First-principles data

optB88-vdW//r2SCAN+rVV10 predicts that the reaction O-H* + Mo(PhEt)2 → O-Mo(PhEt)(PhEt·H)* (Mo(PhEt)2 = bis(ethylbenzene)molybdenum) at a full inhibitor layer of trimethoxy(propyl)silane (bound by Si(nPr)(OMe)3 + H* → SiC5H13O2* + CH4O; 2.8 per nm²), less one molecule per cell, on amorphous SiO2 film surface with an areal OH density of 4.1/nm² (1.45 nm² cell) (remark: not checked against measurements; a spectator ligand has slipped on or left its metal; one patch of a glass that a learned potential made; the slab has a lower form) has an energy of the adsorbed products relative to the separated reactants of -0.18 eV.